[HSE06] a-O0.6667Hf0.3333, yttrium on the hafnium site (remark: this method missed its lab check; a learned potential made the glass): standard deviation over sites of the vertical level above valence band (charge 0 to -1) = 0.32 eV
[HSE06] a-N-Si (42.9 at.% Si, balance N), europium on the silicon site (remark: this method missed its lab check in oxides; a learned potential made the glass): standard deviation over sites of the vertical level above valence band (charge 0 to -1) = 0.40 eV, standard deviation over sites of the vertical level above valence band (charge -1 to -2) = 0.61 eV, standard deviation over sites of the vertical level above valence band (charge -2 to -1) = 0.66 eV